Calculated properties

orthorhombic TiSi2 in Fddd, No. 70, C54 phase (b < a < c setting), uniaxial compressive stress along [100], all other stress components relaxed; RPBE (remark: not checked against measurements; in r2SCAN an instability sets in before the peak); ideal compressive strength (first peak of the true stress): 70.3 GPa; engineering compressive strain at the peak stress: 14.5 %